Crystal	Space group	Functional	Result
BaMg2InGe	I4mm, #107	r2SCAN	unscreened plasma frequency 3.70 eV; √⟨v_F²⟩ 7.19 ×10⁵ m/s; ρλ 26.8 ×10⁻¹⁶ Ω m²; ω_p,min 2.31 eV; maximum plasma energy ħω_p 4.22 eV; resistivity–mean free path product along the best axis 21.0 ×10⁻¹⁶ Ω m²
Zr5Ge4	P41212	r2SCAN	C11 244 GPa; C12 77.8 GPa; C13 75.1 GPa; C33 245 GPa; C44 66.9 GPa; C66 90.2 GPa
Ba5AcS6	C2/m	r2SCAN+rVV10	N(E_F) including spin-orbit coupling 0.22 per eV per atom
Ag6InCl12	R-3, #148	r2SCAN+rVV10	number of electrons in occupied 4d states per Ag atom 9.7; band center ε_4d − E_F of occupied Ag states -2.85 eV; number of electrons in occupied 5s states per In atom 0.8; band center ε_5s − E_F of occupied In states -7.50 eV; number of electrons in occupied 5p states per In atom 1.4; number of electrons in occupied 3p states per Cl atom 5.5